According to optB88-vdW//r²SCAN+rVV10, the reaction [C3H3N2]H* + Hf(NMe2)4 → [C3H3N2]Hf(NMe2)3* + HNMe2 (Hf(NMe2)4 = tetrakis(dimethylamido)hafnium) at a full inhibitor layer of imidazole (bound by imidazole + OH* → C3H3N2* + H2O; 3.3 per nm²) on OH-terminated amorphous HfO2 (6.7 OH nm⁻²) (1.19 nm² cell) (remark: not checked against measurements; one patch of a glass that a learned potential made) has an ETS relative to the separated reactants of -1.14 eV, a ΔE, separated reactants → adsorbed products of -1.88 eV and a reaction energy from the separated reactants to the separated products of -1.23 eV.

According to optB88-vdW//r²SCAN+rVV10, the reaction HfI4 → HfI3* + I* at a full inhibitor layer of butanethiol (bound by BuSH → C4H9S* + ½ H2; 6.1 per nm²), less one molecule per cell, on bare W(110) surface (1.48 nm² cell) (remark: not checked against measurements; the inhibitors move aside, over an unknown barrier; the reference layer relaxed to a lower form; the top may be a constrained point on the way into the layer) has an ETS relative to the separated reactants of 1.50 eV and a change in transition-state energy on inhibition, inhibited minus uninhibited, most favourable site on each surface of 5.97 eV.

According to r²SCAN+rVV10, the reaction Mo(CO)6 → Mo(CO)5* + CO* at a full inhibitor layer of 1-hexyne (bound by BuCCH → C6H9* + ½ H2; 5.6 per nm²) on bare TiN(100) slab (1.78 nm² cell) (remark: not checked against measurements; from a constrained structure, not a true saddle; the inhibitors move aside, over an unknown barrier) has an ETS relative to the separated reactants of 3.61 eV and a change in transition-state energy on inhibition, inhibited minus uninhibited, most favourable site on each surface of 4.69 eV.

At the r²SCAN+rVV10 level, the reaction O-[C3H9Si]* + HfCl4 → O-HfCl3* + [C3H9Si]Cl at a full inhibitor layer of (dimethylamino)trimethylsilane (bound by SiMe3(NMe2) + H* → SiC3H9* + C2H7N; 2.3 per nm²), less one molecule per cell, on rutile SnO2(110) with 4.7 nm⁻² terminal OH and 4.7 nm⁻² bridging OH (1.29 nm² cell) (remark: not checked against measurements; from a constrained structure, not a true saddle; sensitive to the slab's thickness) shows an ETS relative to the separated reactants of 0.64 eV and an activation barrier from the adsorbed state of 2.50 eV.

According to r²SCAN+rVV10, the reaction [C7H5O2]* + Ru(tmm)(CO)3 → [C7H5O2]Ru(tmm)(CO)2* + CO (Ru(tmm)(CO)3 = tricarbonyl(trimethylenemethane)ruthenium) at a full inhibitor layer of benzoic acid (bound by PhCOOH + OH* → C7H5O2* + H2O; 3.4 per nm²) on OH-terminated amorphous SiO2 (4.1 OH nm⁻²) (1.45 nm² cell) (remark: not checked against measurements; one patch of a glass that a learned potential made; the slab has a lower form) has an ETS relative to the separated reactants of 1.39 eV, an activation barrier from the adsorbed state of 1.99 eV, a ΔE, separated reactants → adsorbed products of 1.00 eV and a reaction energy from the separated reactants to the separated products of 1.15 eV.

At the RPBE//r²SCAN+rVV10 level, the reaction Rh(acac)3 → Rh(acac)2* + acac* (Rh(acac)3 = tris(acetylacetonato)rhodium) on bare Ru(0001) surface (1.57 nm² cell) (remark: r2SCAN+rVV10 missed its lab check on barriers; from a constrained structure, not a true saddle) shows an ETS relative to the separated reactants of 1.95 eV.

According to rev-vdW-DF2//r²SCAN+rVV10, the reaction Ru(tmm)(CO)3 → C7H5O3Ru* + H* (by C-H scission; Ru(tmm)(CO)3 = tricarbonyl(trimethylenemethane)ruthenium) on bare Cu(110) surface (1.08 nm² cell) (remark: r2SCAN+rVV10 missed its lab check on barriers; a higher saddle may lie on the way) has an ETS relative to the separated reactants of -0.98 eV.

At the RPBE//r²SCAN+rVV10 level, the reaction RuO4 → RuO3* + O* (with further changes of bonds) on clean CoSi2(111) terminated by a Si-Co-Si trilayer (1.10 nm² cell) (remark: r2SCAN+rVV10 missed its lab check on barriers; a higher saddle may lie on the way; a structure isn't fully relaxed; other bonds change too) shows an ETS relative to the separated reactants of -4.23 eV and a largest on-path barrier, referenced to a local minimum along the path of 0.34 eV.

At the r²SCAN+rVV10 level, the reaction [C4H9S]* + Ta(NtBu)(NMe2)3 → NMe2* + [C4H9S]Ta(NtBu)(NMe2)2 (Ta(NtBu)(NMe2)3 = (tert-butylimido)tris(dimethylamido)tantalum) at a full inhibitor layer of butanethiol (bound by BuSH → C4H9S* + ½ H2; 5.9 per nm²), less one molecule per cell, on bare Mo(110) surface (1.54 nm² cell) (remark: not checked against measurements; a structure isn't fully relaxed; a surface atom is drawn up, over an unknown barrier; from a constrained structure, not a true saddle) shows an ETS relative to the separated reactants of 5.95 eV.

At the HSE06-D3(BJ)//r²SCAN+rVV10 level, the reaction O-[C3H9Si]* + MoO2(acac)2 → O-MoO(acac)2(O[C3H9Si])* (MoO2(acac)2 = bis(acetylacetonato)dioxomolybdenum) at a full inhibitor layer of (dimethylamino)trimethylsilane (bound by SiMe3(NMe2) + H* → SiC3H9* + C2H7N; 2.7 per nm²), less one molecule per cell, on amorphous Al2O3 with 7.2 OH per nm² (1.11 nm² cell) (remark: not checked against measurements; an unconfirmed saddle; one patch of a glass that a learned potential made; the slab has a lower form) shows an ETS relative to the separated reactants of 1.24 eV.